Computed values

Within GGA-PBE, a freestanding sheet of AlCuI4 (+0.5% in-plane biaxial strain) is found to have an ionization potential of 4.8 eV.